Calculated properties

Within r²SCAN, a (110) slab of Pb2HgO2Cl2 (C2/m) (3.7-Å-thick slab) is found to have an electron affinity (EA) of 2.38 eV.

Within HISS, a 2D sheet of Cu2SnBr6 (R-3) (3L) is found to have an electron affinity (EA) of 5.09 eV.

Within WC, a (010) slab of Sr2HfBiO6 (P21/c) (11.9-Å-thick slab) is found to have an electron affinity (EA) of 3.77 eV.

A (100) slab of BeCN2 (I-4m2) (8.9-Å-thick slab) was studied in MGGAC, where its electron affinity (EA) equals 1.56 eV.

Within vdW-DF3-opt1, a (010)-oriented film of Sr2Zn3O5 (film thickness ~8 Å, plane indexed on the ordered lattice) is found to have an electron affinity (EA) of 3.18 eV.

Within rVV10, a 2D sheet of VSn2S5Se (Cm) (1 layer thick) (remark: doubtful) is found to have an electron affinity (EA) of 6.10 eV.

Within WC, a (100) slab of Rb2KTcO4 (I-4) (12.7-Å-thick slab) is found to have an electron affinity (EA) of 2.19 eV.

A (001) slab of Ga4SiO8 (C2/m) (22.6-Å-thick slab) was studied in r2SCAN+D3(BJ), where its electron affinity (EA) equals 5.09 eV.

Within HISS, a (100) slab of InGa2AsSb2 (Imm2) (8.6-Å-thick slab) is found to have an electron affinity (EA) of 3.76 eV.

A (100) slab of α-V2O5 (5.3-Å-thick slab) was studied in r²SCAN, where its electron affinity (EA) equals 5.84 eV. Experiment gives V2O5 (Pmmn) an electron affinity of 6.46 eV.

A (110) slab of chalcopyrite LiAlTe2 (11.2-Å-thick slab) was studied in LAK, where its electron affinity (EA) equals 3.33 eV.

A (11-20) slab of ordered Ca2NBr0.5I0.5 (R-3m) (9.3-Å-thick slab) was studied in HISS+SOC, where its electron affinity (EA) equals 1.86 eV.

A (100) slab of perovskite LuGaO3 (Pnma) (8.3-Å-thick slab) was studied in HSE, where its electron affinity (EA) equals 3.15 eV.

A (001) slab of BaNCOI (Pnma) (11.8-Å-thick slab) was studied in r²SCAN, where its electron affinity (EA) equals 1.26 eV.

A (11-20) slab of CaAl2Si2-type BaMg2As2 (13.4-Å-thick slab) was studied in LDA, where its electron affinity (EA) equals 2.67 eV.

Within TASK, the (110) surface of MgHgSe2 (I-42d) (4.2 Å film) is found to have an electron affinity (EA) of 3.14 eV.

The (010) surface of CdHgZn2Te4 (Cm) (8.8 Å film) was studied in PBEsol+D3(BJ), where its electron affinity (EA) equals 3.64 eV.

Within r²SCAN, a (110) slab of ScInZnSe3 (Cmcm) (7.5-Å-thick slab) is found to have an electron affinity (EA) of 3.45 eV.

A (110) slab of SnGe2Se2Te (Cmc21) (17.1-Å-thick slab) was studied in HSE, where its electron affinity (EA) equals 3.48 eV.

Within GGA-PBEsol, a (11-20) slab of Ga4BP4Sb (R3m) (3.8-Å-thick slab) is found to have an electron affinity (EA) of 4.03 eV.

A (010) slab of ordered Mg0.5Cd0.5S (Pmc21) (14.1-Å-thick slab) was studied in HSE, where its electron affinity (EA) equals 3.71 eV.

A (100) film of SrAl2Te4 (about 12 Å thick (on the ordered crystal's own axes), with S for the outermost Te) was studied in TASK, where its electron affinity (EA) equals 2.13 eV.

A 2D sheet of ordered MoSe0.5Te1.5 (Cm) (1 layer thick) was studied in rSCAN (remark: doubtful), where its electron affinity (EA) equals 4.12 eV.

Within TASK, a neutral V_Se center (site 3 of 3) in a sheet of ordered HfPtS1.5Se2.5 (36-atom supercell) (remark: doubtful) is found to have an electron affinity (EA) of 5.43 eV.